Task: estimate the DD-RSH-CAM with spin-orbit coupling result for Zn2HfTiN4 (space group Pmn21).
Answer: computed excess of the least direct gap over the band gap by DD-RSH-CAM 0.15 eV

Task: estimate the DD-RSH-CAM with spin-orbit coupling result for Ca7Pb6La2Ge6Si3O34 (space group Pm).
Answer: computed excess of the least direct gap over the band gap by DD-RSH-CAM 0.02 eV

Task: estimate the DD-RSH-CAM with spin-orbit coupling result for TlNbO₂F₂ (space group No. 157).
Answer: computed excess of the least direct gap over the band gap by DD-RSH-CAM 0.39 eV

Task: estimate the DD-RSH-CAM with spin-orbit coupling result for SrCa(O2)2 (space group C2/m).
Answer: computed excess of the least direct gap over the band gap by DD-RSH-CAM 0.00 eV

Q: What does DD-RSH-CAM with spin-orbit coupling give for CsBa₂SiO₄F (space group No. 140)?
A: The computed excess of the least direct gap over the band gap by DD-RSH-CAM is 0.02 eV.

Task: estimate the DD-RSH-CAM result for MnAlSi (space group I4mm).
Answer: computed excess of the least direct gap over the band gap by DD-RSH-CAM 0.16 eV

Q: What does DD-RSH-CAM with spin-orbit coupling give for Sr2MgTeO6 (space group I4/m)?
A: The computed excess of the least direct gap over the band gap by DD-RSH-CAM is 0.00 eV.

Task: estimate the DD-RSH-CAM with spin-orbit coupling result for CaPtO₂ (space group No. 12).
Answer: computed excess of the least direct gap over the band gap by DD-RSH-CAM 0.71 eV

Q: What does DD-RSH-CAM give for SiC (space group No. 55)?
A: The computed excess of the least direct gap over the band gap by DD-RSH-CAM is 0.37 eV.

Q: What does DD-RSH-CAM give for B₄O₅N₃H₇ (space group No. 4)?
A: The computed excess of the least direct gap over the band gap by DD-RSH-CAM is 0.00 eV.

Q: What does DD-RSH-CAM give for sillimanite (Al₂SiO₅)?
A: The computed excess of the least direct gap over the band gap by DD-RSH-CAM is 0.14 eV.

Q: What does DD-RSH-CAM with spin-orbit coupling give for NaC5AsO (space group R3m)?
A: The computed excess of the least direct gap over the band gap by DD-RSH-CAM is 0.60 eV.

Task: estimate the DD-RSH-CAM with spin-orbit coupling result for Ba₂MoO₅ (space group No. 19).
Answer: computed excess of the least direct gap over the band gap by DD-RSH-CAM 0.09 eV

Task: estimate the DD-RSH-CAM with spin-orbit coupling result for Sb(BO₃)(TeO₃) (space group No. 2).
Answer: computed excess of the least direct gap over the band gap by DD-RSH-CAM 0.00 eV

Task: estimate the DD-RSH-CAM with spin-orbit coupling result for ZrSn₂O₆ (space group No. 31).
Answer: computed excess of the least direct gap over the band gap by DD-RSH-CAM 0.00 eV

Task: estimate the DD-RSH-CAM result for SiS (space group No. 36).
Answer: computed excess of the least direct gap over the band gap by DD-RSH-CAM 0.12 eV

Task: estimate the DD-RSH-CAM with spin-orbit coupling result for Cs₃SbF₆ (space group No. 146).
Answer: computed excess of the least direct gap over the band gap by DD-RSH-CAM 0.12 eV

Q: What does DD-RSH-CAM give for LiVO₃ (space group No. 9)?
A: The computed excess of the least direct gap over the band gap by DD-RSH-CAM is 0.01 eV.

Task: estimate the DD-RSH-CAM with spin-orbit coupling result for CdSn₄Te₅ (space group No. 156).
Answer: computed excess of the least direct gap over the band gap by DD-RSH-CAM 0.00 eV

Q: What does DD-RSH-CAM with spin-orbit coupling give for orthorhombic ZnSiN2 (space group Pna21)?
A: The computed excess of the least direct gap over the band gap by DD-RSH-CAM is 0.38 eV.

Task: estimate the DD-RSH-CAM with spin-orbit coupling result for Cu2CdSiSe2S2 (space group C2).
Answer: computed excess of the least direct gap over the band gap by DD-RSH-CAM 0.00 eV

Task: estimate the DD-RSH-CAM with spin-orbit coupling result for Cu2GaAlSe4 (space group I-42m).
Answer: computed excess of the least direct gap over the band gap by DD-RSH-CAM 0.00 eV

Task: estimate the DD-RSH-CAM result for VO₂F (space group No. 14).
Answer: computed excess of the least direct gap over the band gap by DD-RSH-CAM 0.00 eV

Q: What does DD-RSH-CAM with spin-orbit coupling give for α-AgSbS₂ (space group No. 15)?
A: The computed excess of the least direct gap over the band gap by DD-RSH-CAM is 0.17 eV.

Q: What does DD-RSH-CAM with spin-orbit coupling give for chalcopyrite CdSiAs₂?
A: The computed excess of the least direct gap over the band gap by DD-RSH-CAM is 0.00 eV.

Task: estimate the DD-RSH-CAM result for α-MgH₂ (space group No. 136).
Answer: computed excess of the least direct gap over the band gap by DD-RSH-CAM 0.97 eV

Task: estimate the DD-RSH-CAM with spin-orbit coupling result for KAuS (space group Cmcm).
Answer: computed excess of the least direct gap over the band gap by DD-RSH-CAM 0.24 eV

Task: estimate the DD-RSH-CAM with spin-orbit coupling result for LiCu₂VSe₄ (space group No. 111).
Answer: computed excess of the least direct gap over the band gap by DD-RSH-CAM 0.11 eV

Q: What does DD-RSH-CAM with spin-orbit coupling give for Cs4NiPdSbP3 (space group P21/m)?
A: The computed excess of the least direct gap over the band gap by DD-RSH-CAM is 0.09 eV.

Q: What does DD-RSH-CAM with spin-orbit coupling give for CsNaCaI₃Br (space group No. 26)?
A: The computed excess of the least direct gap over the band gap by DD-RSH-CAM is 0.00 eV.

Q: What does DD-RSH-CAM with spin-orbit coupling give for K3TeSeSCl (space group Pm)?
A: The computed excess of the least direct gap over the band gap by DD-RSH-CAM is 0.23 eV.

Task: estimate the DD-RSH-CAM result for ScAlO₃ (space group No. 194).
Answer: computed excess of the least direct gap over the band gap by DD-RSH-CAM 0.15 eV